DFT results

1. HfTiC$_{2}$ (space group R$\bar{3}$m), (10$\bar{1}$0) face, 3.6 Å slab: PET-MAD-S 1.6 (machine-learned potential) surface energy 3.16 J/m²
2. TiO2(B) (space group C2/m), (001) surface, 18.8 Å film: DFT (LDA) (remark: doubtful: it includes the strain energy of another functional's geometry) surface energy 0.87 J/m² [observed: TiO2 (rutile, P42/mnm): mean surface energy = 2.2 J/m² (anhydrous surface)]
3. SnSiO$_{4}$ (space group C222$_{1}$), (110) face, 10.2 Å slab: DFT-PBE (remark: doubtful: it includes the strain energy of another functional's geometry) surface energy 0.59 J/m²
4. W2MoSi6 (space group C222), (001) surface, 13.2 Å film: DFT-PBE (remark: doubtful: it includes the strain energy of another functional's geometry) surface energy 2.03 J/m²
5. HfTaCN (space group R3m), (11-20) surface, 6.3 Å film: SevenNet-0 (machine-learned potential) surface energy 2.16 J/m²
6. WGeSi (space group Cmcm), (010) face, 16.1 Å slab: MACE-MPA-0 (machine-learned potential) surface energy 1.67 J/m²
7. gray antimony (Sb), (11$\bar{2}$0) face, 6.6 Å slab: DFT (LDA) (remark: doubtful: it includes the strain energy of another functional's geometry) surface energy 0.62 J/m²
8. indium nitride, (10$\bar{1}$0) face, 6.1 Å slab: CHGNet 0.3.0 (machine-learned potential) surface energy 0.65 J/m²